First-principles data

TiV2Sb [No. 131] / DFT (PBEsol) / frequency of the lowest Γ-point optical mode (negative values denote imaginary frequencies) 87.50 cm-1
HgSiS [No. 31] / PET-OMAD-S (machine-learned potential) / frequency of the lowest Γ-point optical mode (negative values denote imaginary frequencies) 41.44 cm-1
MgGeN2 [I-42d], at 3 GPa / r2SCAN meta-GGA / frequency of the lowest Γ-point optical mode (negative values denote imaginary frequencies) 260.3 cm-1 / mean κ_lat (T = 300 K) 71.44 W/m·K / κ_lat ⊥ c at 300 K 70.14 W/m·K / c-axis κ_lat at 300 K 74.03 W/m·K / direction-averaged lattice contribution to the thermal conductivity at 300 K with every element isotopically pure 80.34 W/m·K
MgLaCuZn [No. 216] / DFT (PBEsol) / frequency of the lowest Γ-point optical mode (negative values denote imaginary frequencies) 85.51 cm-1 / electron-phonon coupling constant λ 0.388 / electron mean free path (EMFP) at 300 K 5.965 nm